We ran DD-PBE0 on HSE06 geometries on the C–Ti complex (CN–TiAl) in AlN (charge -1, spin 1/2, about Cs symmetry, nucleus: Al with 3 N at 1.91 to 1.92 Å and 1 C at 1.92 Å, 3.0 Å from the atom with the most spin) (remark: the isotropic part lacks core polarization) and found that its ²⁷Al isotropic hyperfine coupling constant is -4.58 MHz and its axial part b of the aluminum-27 hyperfine interaction (A∥ = A$_{iso}$ + 2b) is 0.63 MHz.

When the Zr–H complex (Zr$_{\mathrm{Al}}$–H$_{\mathrm{i}}$) in α-Al$_{2}$O$_{3}$ (R$\bar{3}$c) (charge +1, spin 1/2, about C1 symmetry, nucleus: Al with 6 O at 1.83 to 2.04 Å, 3.36 Å from the atom with the most spin) is calculated with r²SCAN on HSE06 geometries (remark: this charge is never the stable one; the isotropic part lacks core polarization), the ²⁷Al isotropic hyperfine coupling constant is 9.16 MHz and the axial part b of the aluminum-27 hyperfine interaction (A∥ = A$_{iso}$ + 2b) is 1.45 MHz.